Au4 Mo1 Ru4 Ta3 [Imm2]; DFT (PBEsol) (remark: doubtful: the cell and its end members may not have kept one structure); enthalpy of mixing ΔH_mix from the I4mm end members TaRuAu and MoRuAu: 10.98 meV atom⁻¹
TaMo3Ru4Au4 [Imm2]; r2SCAN meta-GGA (remark: doubtful: the cell and its end members may not have kept one structure); enthalpy of mixing ΔH_mix from the I4mm end members TaRuAu and MoRuAu: 5.514 meV atom⁻¹